First-principles data

Crystal	Space group	Functional	Result
LiLa2O2(AsO4)	C2	r2SCAN meta-GGA	density ρ 5.41 g cm⁻³; decomposition energy ΔEd (compound minus competing phases) 41 meV/atom; E_coh 5.75 eV atom⁻¹
Ba3Mn2As2Te2	I4/mmm	r2SCAN meta-GGA	density ρ 5.73 g cm⁻³; E_coh 3.95 eV atom⁻¹
LaYSc2O6	Pmn21	DFT (PBE)	density ρ 5.27 g cm⁻³; decomposition energy ΔEd (compound minus competing phases) 24 meV/atom; E_coh 7.05 eV atom⁻¹
Ti3B4O	R-3m	r2SCAN meta-GGA	density ρ 4.76 g cm⁻³; decomposition energy ΔEd (compound minus competing phases) 49 meV/atom; E_coh 6.70 eV atom⁻¹; D(EF) 0.23 per eV per atom